rhombohedral BaTiO3 [R3m], Zn on Ba's site
functional: DD-RSH-CAM
remark: this charge state isn't settled
d_min(Zn–O), q = 0: 2.02 angstrom
Zn displacement from the ideal lattice site, charge state 0: 1.15 angstrom
d_min(Zn–O), q = -2: 2.83 angstrom
Zn displacement from the ideal lattice site, charge state -2: 0.07 angstrom